Computed values

N_O defect in amorphous InGaZnO<sub>4</sub> with a low mass density of 4.75 g cm⁻³, oxygen position formerly bound to one zinc (2.06 Å) and two indium atoms (2.07, 2.09 Å) | HSE06 (relaxed in HSE06) (remark: a learned potential made the glass; not checked against measurements, and a related check on crystals missed; one site in one model) | effective correlation energy U 0.40 eV